{"compound": "tetragonal CaMn4Al8", "space_group": "I4/mmm, No. 139", "system": "neutral Al on the Mn site (Al(Mn)), 26-atom supercell", "method": "PBEsol+DMFT", "remark": "not the ground state", "largest lasting moment of a d shell in the paramagnet [μB]": 1.269, "largest instantaneous moment of a d shell [μB]": 2.281}
{"compound": "monoclinic Ti2MnSe6", "space_group": "C2/m, No. 12", "method": "PBEsol+DMFT", "largest lasting moment of a d shell in the paramagnet [μB]": 3.103, "largest instantaneous moment of a d shell [μB]": 3.345}
{"compound": "monoclinic Mg4RhAu", "space_group": "P2/m, No. 10", "method": "PBEsol+DMFT", "largest lasting moment of a d shell in the paramagnet [μB]": 0.060, "largest instantaneous moment of a d shell [μB]": 0.928, "mass enhancement of the quasiparticles": 1.046}
{"compound": "TaIrRh", "space_group": "P63/mmc", "method": "PBEsol+DMFT", "largest lasting moment of a d shell in the paramagnet [μB]": 0.073, "largest instantaneous moment of a d shell [μB]": 1.238, "mass enhancement of the quasiparticles": 1.038}
{"compound": "Sn2NiF6", "system": "Ga replacing Ni (Ga(Ni)) in a sheet, 1 out of 4", "method": "PBEsol+DMFT", "largest lasting moment of a d shell in the paramagnet [μB]": 1.944, "largest instantaneous moment of a d shell [μB]": 1.961}
{"compound": "3R-MoS2", "space_group": "R3m", "system": "Rh substituting for Mo, 7.69% Rh", "method": "PBEsol+DMFT", "largest lasting moment of a d shell in the paramagnet [μB]": 0.235, "largest instantaneous moment of a d shell [μB]": 1.745}
{"compound": "cubic NbFe2In", "space_group": "Fm-3m, No. 225", "method": "PBEsol+DMFT", "largest lasting moment of a d shell in the paramagnet [μB]": 0.279, "largest instantaneous moment of a d shell [μB]": 1.783, "mass enhancement of the quasiparticles": 1.685}
{"compound": "FeCoNi2Pt4", "space_group": "I4/mmm", "method": "PBEsol+DMFT", "largest lasting moment of a d shell in the paramagnet [μB]": 2.942, "largest instantaneous moment of a d shell [μB]": 3.099}
{"compound": "Cr3Pd", "space_group": "Pm-3n", "method": "PBEsol+DMFT", "largest lasting moment of a d shell in the paramagnet [μB]": 0.568, "largest instantaneous moment of a d shell [μB]": 2.162, "mass enhancement of the quasiparticles": 1.606}
{"compound": "hexagonal Ni12CrGe5", "space_group": "P-62m, No. 189", "system": "large pair separation", "method": "PBEsol+DMFT", "largest lasting moment of a d shell in the paramagnet [μB]": 3.673, "largest instantaneous moment of a d shell [μB]": 3.883}
{"compound": "Cr3B4", "space_group": "Immm", "method": "PBEsol+DMFT", "largest lasting moment of a d shell in the paramagnet [μB]": 0.274, "largest instantaneous moment of a d shell [μB]": 1.885, "mass enhancement of the quasiparticles": 1.296}
{"compound": "trigonal ScRu3Sn2", "space_group": "P-3m1, No. 164", "method": "PBEsol+DMFT", "largest lasting moment of a d shell in the paramagnet [μB]": 0.045, "largest instantaneous moment of a d shell [μB]": 1.431, "mass enhancement of the quasiparticles": 1.136}
{"compound": "orthorhombic Pd2NiTe2", "space_group": "Ibam, No. 72", "system": "(010)-oriented surface, film thickness 11.3 Å", "method": "PBEsol+DMFT", "largest lasting moment of a d shell in the paramagnet [μB]": 0.084, "largest instantaneous moment of a d shell [μB]": 0.992, "mass enhancement of the quasiparticles": 1.203}
{"compound": "Nb2CrFe3", "space_group": "R-3m", "system": "Mo substituting for Cr, 1 in 4", "method": "PBEsol+DMFT", "largest lasting moment of a d shell in the paramagnet [μB]": 0.431, "largest instantaneous moment of a d shell [μB]": 1.974}
{"compound": "trigonal CoAu3Al6", "space_group": "P3m1, No. 156", "system": "Cd replacing Au (Cd(Au)) (next to 7 Al), 1 out of 12", "method": "PBEsol+DMFT", "largest lasting moment of a d shell in the paramagnet [μB]": 0.078, "largest instantaneous moment of a d shell [μB]": 1.318}
{"compound": "cubic AuNiSb", "space_group": "F-43m, No. 216", "system": "(110)-oriented surface, film thickness 8.5 Å", "method": "PBEsol+DMFT", "largest lasting moment of a d shell in the paramagnet [μB]": 0.118, "largest instantaneous moment of a d shell [μB]": 0.974, "mass enhancement of the quasiparticles": 1.296}
{"compound": "Cu3Au-type VPt3", "system": "As replacing vanadium (As(V)), 12.5% As doping", "method": "PBEsol+DMFT", "largest lasting moment of a d shell in the paramagnet [μB]": 1.404, "largest instantaneous moment of a d shell [μB]": 2.242}
{"compound": "CoPt2Ni2", "space_group": "R3m", "method": "PBEsol+DMFT", "largest lasting moment of a d shell in the paramagnet [μB]": 1.382, "largest instantaneous moment of a d shell [μB]": 1.838, "mass enhancement of the quasiparticles": 2.688}
{"compound": "orthorhombic LaRhNiP2", "space_group": "Cmme, No. 67", "method": "PBEsol+DMFT", "largest lasting moment of a d shell in the paramagnet [μB]": 0.125, "largest instantaneous moment of a d shell [μB]": 1.233}
{"compound": "cubic Li2RhGa", "space_group": "F-43m, No. 216", "method": "PBEsol+DMFT", "largest lasting moment of a d shell in the paramagnet [μB]": 0.010, "largest instantaneous moment of a d shell [μB]": 1.087, "mass enhancement of the quasiparticles": 1.055}
{"compound": "monoclinic Pd4AuSn", "space_group": "C2/m, No. 12", "system": "(100)-oriented surface, film thickness 8.4 Å", "method": "PBEsol+DMFT", "largest lasting moment of a d shell in the paramagnet [μB]": 0.014, "largest instantaneous moment of a d shell [μB]": 0.652, "mass enhancement of the quasiparticles": 1.031}
{"compound": "rhombohedral Fe6IrGa", "space_group": "R-3m, No. 166", "system": "neutral Fe on the Ga site (Fe(Ga)), 32-atom supercell", "method": "PBEsol+DMFT", "largest lasting moment of a d shell in the paramagnet [μB]": 2.312, "largest instantaneous moment of a d shell [μB]": 2.633}
{"compound": "hexagonal Mn3Ge", "space_group": "P63/mmc, No. 194", "system": "Si replacing Ge (Si(Ge)), 1 out of 6", "method": "PBEsol+DMFT", "largest lasting moment of a d shell in the paramagnet [μB]": 1.542, "largest instantaneous moment of a d shell [μB]": 2.429}
{"compound": "trigonal BaFeTeO6", "space_group": "P312, No. 149", "system": "(11-20)-oriented surface, film thickness 10.2 Å", "method": "PBEsol+DMFT", "largest lasting moment of a d shell in the paramagnet [μB]": 3.868, "largest instantaneous moment of a d shell [μB]": 3.978}